low-density amorphous InGaZnO<sub>4</sub> (5.24 g/cm³), 12 O atoms (those within 4 Å of the defect) at interstitial H (charge -1; as H on metal; nearest metals In at 1.8 Å, In at 2.9 Å, Zn at 3.3 Å, In at 3.4 Å and Zn at 3.5 Å) / r2SCAN (remark: not checked against measurements; a learned potential made the glass; usually not the lowest form at this charge; without the cell's charged background, about 0.2 eV higher per unit of positive charge) / mean initial-state O 1s binding-energy shift (relative to the same atoms without the defect) -0.23 eV